First-principles data

Q: What does r2SCAN+rVV10 give for the 6-cation-layer rutile (P42/mnm) TiO2(100) slab in vacuum (2×2 slab, coverage of 1 H2O per 54 Å² on each face) (remark: not checked against measurements)?
A: The in-plane surface stress τ in the direction of the 5.90 Å cell vector (positive in tension) is 1.38 N/m, the surface stress component perpendicular to the 5.90 Å axis (positive in tension) is -1.02 N/m and the magnitude of the surface shear stress along the 5.90 Å cell edge is 0.00 N/m.